{"compound": "K₂YPaSe₄", "space_group": "P2/m, monoclinic", "method": "r2SCAN+rVV10", "mean atomic volume [Å^3/atom]": 29.0}
{"compound": "Mg₄In₂Bi", "space_group": "I4̄2d, tetragonal", "method": "r2SCAN meta-GGA", "interband ε2 averaged over 800–2500 nm": 74}
{"compound": "Rb₂Cu₂ThSe₄", "space_group": "C2/m, monoclinic", "method": "r2SCAN+rVV10", "barycentre of the filled part of the Th 5f band referenced to the valence band edge Ev [eV]": -1.90, "Se 4p PDOS per atom integrated over occupied states": 4.8, "barycentre of the filled part of the Se 4p band referenced to the valence band edge Ev [eV]": -3.03}
{"compound": "cubic CsMnCl₃", "method": "r2SCAN+U+rVV10", "E_above_hull [meV per atom]": 0.0, "theoretical density [g/cm3]": 3.70, "measured": "CsMnCl3 (CsMnCl3 I (rhombohedral, 9-layer), R-3m): density 3.48 g/cm³ (immersion)"}